Computed values

formula, space group, case, method, remark, result
Ag3 Al2 Au3(10-10), "P-62m, No. 189", 6.3-Å-thick slab, HSE06, -, D(E) averaged from about 0.2 eV below to about 0.2 eV above EF 0.215 states/eV per atom
trigonal Ti2C, "R-3m, No. 166", "P_C defect, 1-in-12 replacement", LDA, -, D(E) averaged from about 0.4 eV below to about 0.4 eV above EF 0.677 states/eV per atom
spinel ZnGa2O4, -, "Hf_Ga defect, 1-in-8 replacement", rev-vdW-DF2, -, theoretical max. energy gap near EF 2.319 eV; theoretical highest occupied to lowest unoccupied eigenvalue gap 0.000 eV
H6 Mg2 Sr1, "P-31m, No. 162", -, PBEsol, doubtful, hole effective mass mh* harmonically averaged over directions 0.854 m_0
Ir1 N2, "P2_1/c, No. 14", "S_N defect (site 1 of 2), 1-in-32 replacement", PET-OMat-S (machine-learned potential), -, substitution energy 0.50 eV
Mg1 Sc1 Y2(110), "P4mm, No. 99", 7.4-Å-thick slab, r²SCAN+D3(BJ)-ATM, -, D(E) averaged from about 0.2 eV below to about 0.2 eV above EF 1.942 states/eV per atom
Au1 In1 Te2(001), "I-42m, No. 121", 13.8-Å-thick slab, LDA, doubtful: it includes the strain energy of another functional's geometry, γ_surf 0.13 J/m²
Ge1 Ni1 Ta2(010), "P2_1/m, No. 11", 3.6-Å-thick slab, PBEsol, -, γ_surf 2.49 J/m²
C4 Mo3 Ta3(110), "P4mm, No. 99", 6.6-Å-thick slab, r²SCAN+SOC, -, D(E) averaged from about 0.2 eV below to about 0.2 eV above EF 0.492 states/eV per atom
V3PO7, -, "(11-20) film, about 8 Å thick (on the ordered crystal's own axes), with Ti for the outermost V", PBEsol, -, net magnetic moment μ 0.45 Bohr magnetons per atom
FeCoNi2, P-3m1, -, MEAM (force field), -, bulk elastic modulus 200 GPa
Hf2 Ni1 Pt1 Si2, "R3m, No. 160", -, PBEsol, -, min. optical phonon freq. at Γ (imag. as negative) 90.94 cm⁻¹
ordered Li2BaAs0.5P1.5, "Amm2, No. 38", -, r2SCAN, -, bulk elastic modulus 45 GPa
At1 Ca1 F1, "P4/nmm, No. 129", "2D slab, 1-layer slab", rVV10, -, cleavage energy 0.31 J/m²
Co2 Cu1 Pt2(010), "Imm2, No. 44", 3.6-Å-thick slab, HSE06, doubtful: it includes the strain energy of another functional's geometry, γ_surf 1.62 J/m²
Fe3 P4 Ru1, "C2, No. 5", -, r2SCAN, -, longitudinal wave velocity of the polycrystalline aggregate 6.807 km s⁻¹; polycrystalline shear wave velocity 3.378 km s⁻¹; ΘD (elastic) 493.6 K